* CuTiGe (100) (Cmcm, no. 63), 5.6 Å film: DFT-PBE mean NN distance 2.518 Å, film thickness (nucleus to nucleus) 4.082 Å, shortest interatomic contact 2.446 Å
* I-copper tungsten sulfide, isolated sheet, 2 layers: r2SCAN+D3(BJ) mean NN distance 2.251 Å, distance between the outermost atomic planes 7.683 Å, average interlayer spacing 5.099 Å
* AuTlI4 (P21/c, no. 14), isolated sheet, 2 layers: rev-vdW-DF2 mean NN distance 2.809 Å, distance between the outermost atomic planes 10.30 Å, average interlayer spacing 6.470 Å
* platinum dibismuthide (PtBi2) (I4/mmm, no. 139), (100) facet, 6.8 Å film: DFT-PBEsol mean NN distance 2.775 Å, film thickness (nucleus to nucleus) 4.681 Å, shortest interatomic contact 2.727 Å
* B2 CoFe (110), 6.0 Å film: DFT-PBE mean NN distance 2.427 Å, film thickness (nucleus to nucleus) 4.042 Å, shortest interatomic contact 2.388 Å
* rutile HfO2 (P42/mnm), (100) surface, 4.9 Å film: DFT-PBE mean NN distance 1.964 Å, film thickness (nucleus to nucleus) 4.316 Å, shortest interatomic contact 1.957 Å
* YAuPb, (110) film, about 10 Å thick, with Ir for the outermost Au: DFT-PBEsol mean NN distance 2.761 Å, distance between the outermost atomic planes 7.347 Å, distance from a substituted site to the nearest host atom in the film 2.615 Å
* Sc5InN6 (100) (C2/m, no. 12), 4.8 Å film: DFT-PBE (remark: doubtful) mean NN distance 2.215 Å, shortest interatomic contact 2.170 Å
* FeCu3 (110) (P4/mmm, no. 123), 5.4 Å film: DFT-PBE mean NN distance 2.507 Å, film thickness (nucleus to nucleus) 3.610 Å, shortest interatomic contact 2.440 Å
* TiSnSe4 (P2/m, no. 10), isolated sheet, 2 layers: PBE+D3(BJ) mean NN distance 2.592 Å, distance between the outermost atomic planes 9.192 Å, average interlayer spacing 6.008 Å
* LiBiCl4 (C2/m, no. 12), isolated sheet, 1 layer: PBE+D3(BJ) mean NN distance 2.638 Å, distance between the outermost atomic planes 3.130 Å, lattice parameter along the a axis 3.916 Å, lattice parameter b 6.637 Å
* rhombohedral elemental antimony (0001), 11.1 Å film: DFT-PBEsol mean NN distance 2.923 Å, film thickness (nucleus to nucleus) 8.917 Å, shortest interatomic contact 2.918 Å